Computed values

According to r2SCAN+D3(BJ), a neutral Li interstitial in Pt3SeS3Te2 (space group P3m1) (36-atom cell) has a N(E) within ~0.4 eV of EF of 0.300 states/eV per atom.
At the HSE12s level, a neutral Se vacancy in Ag5Se (space group P-62m) (36-atom cell) shows a N(E) within ~0.4 eV of EF of 0.165 states/eV per atom.
According to r2SCAN+SOC, neutral Pd on the Se site (PdSe) in padmaite (PdBiSe) (24-site supercell) has a N(E) within ~0.4 eV of EF of 0.422 states/eV per atom.
According to r2SCAN+SOC, an Ag atom occupying a Zn lattice site (AgZn) in Ir3Zn (space group I4/mmm) (substitution level 1/8) has a N(E) within ~0.4 eV of EF of 0.646 states/eV per atom.